| Crystal | Symmetry | Case | Method | Coefficient of linear thermal expansion (CLTE) at room temperature from MD simulations using a universal machine-learning potential [×10⁻⁶ K⁻¹] |
|---|---|---|---|---|
| Ga9Ag2Ca3 | #71 | temperature: 1200 | PET-MAD, by classical dynamics at 300 K | 24.7 |
| InZn5Te6 | #160 | temperature: 640 | PET-MAD, by classical dynamics at 300 K | 12.3 |
| WSc4Lu2N8 | #8 | temperature: 1600 | PET-MAD, by classical dynamics at 300 K | 11.2 |
| Zn3Zr | #194 | temperature: 1000 | PET-MAD, by classical dynamics at 300 K | 14.0 |
| Al8GaAu3 | #221 | temperature: 1000 | PET-MAD, by classical dynamics at 300 K | 12.6 |